Calculated properties

| Crystal | Symmetry | Theory | Lowest optical phonon at the zone centre (negative if imaginary) [cm⁻¹] | Mean electronic relative permittivity | Long-wavelength refractive index (mean over directions) | Birefringence (extraordinary less ordinary index) |
|---|---|---|---|---|---|---|
| HgBeC4N4S4 | I-4 | r²SCAN | 34.12 | 3.428 | 1.851 | -0.169 |